We ran LAK on Sb substituting for Si (site 3 of 4) in Sn3Si5Ge8 (Pmm2) (1 in 10) and found that its computed largest E_g near the Fermi energy is 0.302 eV and its computed HOMO-LUMO energy gap ΔE_HL is 0.000 eV.